Computed values

the gas-phase reaction WF5(OH) → WF5 + OH
functional: a collision-limit estimate on ωB97M(2)//PBE0-D3(BJ)
remark: not checked against measurements
upper limit of log10 k∞ (k∞ in s⁻¹) at 200 °C: -26.1
upper limit of log10 k∞ (k∞ in s⁻¹) at 300 °C: -18.4
upper limit of log10 k∞ (k∞ in s⁻¹) at 400 °C: -13.0

bare RuAl (110) substrate, O atom (in C6H15O3Si; bonded to C and Si, and to Ru of the surface) of reacted Si(OEt)4 (split into C6H15O3Si (on Al and Ru) and C2H5O (on Al and Ru)), adsorbed at an areal density of 1.00/nm²
functional: r2SCAN ΔSCF on r2SCAN+rVV10 geometries
remark: its lab check passed, but had no case like this; other products may be lower
O 1s binding energy (referenced to the Fermi level, calibrated to one measured line): 532.20 eV